Computed values

Calculations on surface decomposition of Ru(CH₂CHCHCH)* to Ru* + CH₂CHCHCH* over Ru(0001) with RPBE//rev-vdW-DF2 yield an ETS − EIS, with the adsorbed reactant as initial state of 0.82 eV.